Crystal, Space group, Case, Theory, Result, lab value
alpha-TeO2, P41212, -, HSE06, calculated electronic band gap 4.09 eV, optical gap 3.75 eV (α)
InGa4As4Sb, Imm2, -, PBEsol, bulk modulus B 62 GPa, -
Ru3Ir2Ni, P3m1, "(11-20)-oriented surface, 8.1 Å thick film", HSE06, calculated electronic band gap 0.00 eV, -
YTaN2, P63/mmc, -, PBEsol, V/N 11.8 Å³ per atom, -